DFT-r2SCAN gives a substitutional S atom in molybdenum (space group Im-3m) (108 atoms in the defect-free supercell) a middle principal value of the elastic dipole tensor of -4.1 eV and a highest principal value of the elastic dipole tensor of -4.1 eV.